{"compound": "Rh", "space_group": "Fm-3m, cubic", "system": "close-packed ledge of type A, with a fourfold microfacet, on (111)-oriented surfaces, unreconstructed, one layer high, from the vicinal (223) surface with terraces 10.8 Å wide", "method": "LDA on rescaled PBEsol geometries", "remark": "the same calculation in r2SCAN+rVV10 missed its lab check", "energy to form one repeat length of step edge [meV]": 591, "step formation energy β per unit length [meV/Å]": 222.5}
{"compound": "Al", "space_group": "Fm-3m, cubic", "system": "step running along the [011] direction on the (100) facet, unreconstructed, one layer high, from the vicinal (3 -1 1) surface with terraces 4.3 Å wide", "method": "r2SCAN+rVV10 on rescaled PBEsol geometries", "remark": "this method missed its lab check; not converged with the slab's thickness or the k-mesh", "energy to form one repeat length of step edge [meV]": 137, "step formation energy β per unit length [meV/Å]": 48.8}
{"compound": "AlNi", "space_group": "Pm-3m, cubic", "system": "step running along the [001] direction on the (110) facet, unreconstructed, one layer high, from the vicinal (430) surface with terraces 14.2 Å wide, second lowest-energy edge termination in PBEsol at midway chemical potentials, whose least coordinated atom is Ni with 8 neighbours, with 0.5 fewer Al atoms per period than the crystal and its terraces would have", "method": "r2SCAN+rVV10 on rescaled PBEsol geometries", "remark": "this method missed its lab check", "formation energy per step period at the center of the chemical potential range bounded by the pure elements [meV]": 982, "formation energy per unit length of step edge (chemical potentials centered between the pure-element bounds) [meV/Å]": 343.8, "nickel-rich step-edge formation energy per repeat (μ_Ni at its pure-element value) [meV]": 638, "aluminum-rich step-edge formation energy per repeat (μ_Al at its pure-element value) [meV]": 1327}
{"compound": "NiSi2", "system": "A step (close-packed, with a square microfacet) on the (111) surface, fluorite structure, unreconstructed, terrace ending in a whole Si-Ni-Si layer, one layer high, from the vicinal (335) surface with terraces 12.1 Å wide, second lowest-energy edge termination in PBEsol at midway chemical potentials, whose least coordinated atom is Si with 5 neighbours, with 1 more Si atom per period than the crystal and its terraces would have", "method": "LDA on rescaled PBEsol geometries", "remark": "the same calculation in r2SCAN+rVV10 missed its lab check", "formation energy per step period at the center of the chemical potential range bounded by the pure elements [meV]": 965, "formation energy per unit length of step edge (chemical potentials centered between the pure-element bounds) [meV/Å]": 254.4, "nickel-rich step-edge formation energy per repeat (μ_Ni at its pure-element value) [meV]": 1310, "silicon-rich step-edge formation energy per repeat (μ_Si at its pure-element value) [meV]": 620}
{"compound": "TiN", "space_group": "Fm-3m, cubic", "system": "step running along the [011] direction on the (100) facet, unreconstructed, one layer high, from the vicinal (9 -1 1) surface with terraces 13.4 Å wide, second lowest-energy edge termination in PBEsol at midway chemical potentials, whose least coordinated atom is Ti with 3 neighbours, with 0.5 fewer N atoms per period than the crystal and its terraces would have", "method": "RPBE on rescaled PBEsol geometries", "remark": "the same calculation in r2SCAN+rVV10 missed its lab check", "formation energy per step period at the center of the chemical potential range bounded by the pure elements [meV]": 1154, "formation energy per unit length of step edge (chemical potentials centered between the pure-element bounds) [meV/Å]": 381.2, "titanium-rich step-edge formation energy per repeat (μ_Ti at its pure-element value) [meV]": 387, "nitrogen-rich step-edge formation energy per repeat (μ_N at its pure-element value) [meV]": 1921}
{"compound": "WSi2", "system": "step running along the [1-11] direction on the (110) facet, C11b structure, unreconstructed, one layer high, from the vicinal (3 2 -1) surface with terraces 9.8 Å wide, second lowest-energy edge termination in PBEsol at midway chemical potentials, whose least coordinated atom is Si with 5 neighbours, with 1 more Si atom per period than the crystal and its terraces would have", "method": "LDA on rescaled PBEsol geometries", "remark": "the same calculation in r2SCAN+rVV10 missed its lab check", "formation energy per step period at the center of the chemical potential range bounded by the pure elements [meV]": 520, "formation energy per unit length of step edge (chemical potentials centered between the pure-element bounds) [meV/Å]": 115.5, "tungsten-rich step-edge formation energy per repeat (μ_W at its pure-element value) [meV]": 844, "silicon-rich step-edge formation energy per repeat (μ_Si at its pure-element value) [meV]": 196}
{"compound": "Ta", "space_group": "Im-3m, cubic", "system": "step running along the [001] direction on the (110) facet, unreconstructed, one layer high, from the vicinal (320) surface with terraces 11.6 Å wide", "method": "LDA on rescaled PBEsol geometries", "remark": "the same calculation in r2SCAN+rVV10 missed its lab check", "energy to form one repeat length of step edge [meV]": 508, "step formation energy β per unit length [meV/Å]": 156.0}
{"compound": "Mo", "space_group": "Im-3m, cubic", "system": "step running along [0-11] that results from misorientation towards (100) on the (211) surface, unreconstructed, one layer high, from the vicinal (12 5 5) surface with terraces 15.3 Å wide", "method": "LDA on rescaled PBEsol geometries", "remark": "the same calculation in r2SCAN+rVV10 missed its lab check; depends on the convention for the terraces' area, here their perpendicular projection", "energy to form one repeat length of step edge [meV]": 476, "step formation energy β per unit length [meV/Å]": 108.0}
{"compound": "Cu", "space_group": "Fm-3m, cubic", "system": "step running along the [1-10] direction on the (110) facet, unreconstructed, one layer high, from the vicinal (7 7 -1) surface with terraces 12.5 Å wide", "method": "r2SCAN+rVV10 on rescaled PBEsol geometries", "remark": "this method missed its lab check; not converged with the slab's thickness or the k-mesh", "energy to form one repeat length of step edge [meV]": 16, "step formation energy β per unit length [meV/Å]": 6.4}
{"compound": "AlRu", "space_group": "Pm-3m, cubic", "system": "step along [011] on the Al-terminated (100) surface, unreconstructed, one layer high, from the vicinal (3 -1 1) surface with terraces 6.3 Å wide, third lowest-energy edge termination in PBEsol at midway chemical potentials, whose least coordinated atom is Al with 7 neighbours, with 1 fewer Al atom per period than the crystal and its terraces would have", "method": "r2SCAN+rVV10 on rescaled PBEsol geometries", "remark": "this method missed its lab check; run without spin, though a magnetic state lies lower", "formation energy per step period at the center of the chemical potential range bounded by the pure elements [meV]": 2451, "formation energy per unit length of step edge (chemical potentials centered between the pure-element bounds) [meV/Å]": 581.6, "ruthenium-rich step-edge formation energy per repeat (μ_Ru at its pure-element value) [meV]": 1751, "aluminum-rich step-edge formation energy per repeat (μ_Al at its pure-element value) [meV]": 3152}
{"compound": "CoSi2", "system": "B step (close-packed, with a triangular microfacet) on the (111) surface, fluorite structure, unreconstructed, terrace ending in a whole Si-Co-Si layer, one layer high, from the vicinal (331) surface with terraces 7.6 Å wide, third lowest-energy edge termination in PBEsol at midway chemical potentials, whose least coordinated atom is Co with 4 neighbours, with 1 fewer Si atom per period than the crystal and its terraces would have", "method": "DFT-PBEsol", "remark": "the same calculation in r2SCAN+rVV10 missed its lab check", "formation energy per step period at the center of the chemical potential range bounded by the pure elements [meV]": 1645, "formation energy per unit length of step edge (chemical potentials centered between the pure-element bounds) [meV/Å]": 437.8, "cobalt-rich step-edge formation energy per repeat (μ_Co at its pure-element value) [meV]": 1207, "silicon-rich step-edge formation energy per repeat (μ_Si at its pure-element value) [meV]": 2083}
{"compound": "Ag", "space_group": "Fm-3m, cubic", "system": "step running along the [1-10] direction on the (110) facet, unreconstructed, one layer high, from the vicinal (7 7 -1) surface with terraces 14.2 Å wide", "method": "LDA on rescaled PBEsol geometries", "remark": "the same calculation in r2SCAN+rVV10 missed its lab check; not converged with the slab's thickness or the k-mesh; the unreconstructed terrace may be unstable against steps", "energy to form one repeat length of step edge [meV]": -20, "step formation energy β per unit length [meV/Å]": -7.0}